- α-cristobalite SiO2(101) surface with 4.9 single silanol groups per nm², O atom (in H2IO3Si; bonded to 2 O) of the adsorbed product of the step O-SiH2I* + O3 → O-SiHI(OOOH)* (earlier: SiH2I2 binds at O-H and loses I as HI), adsorbed at an areal density of 0.61/nm²: PBEsol ΔSCF on r2SCAN+rVV10 geometries (remark: its lab check passed, but had no case like this; the product may have lower forms; less sure, as electrons probably drifted into a level that the hole pulls down) core-level O 1s binding energy (from the vacuum level of the adsorbate-free surface, calibrated to one measured line) 541.21 eV, core-level O 1s binding-energy shift (relative to the substrate's own line) 3.26 eV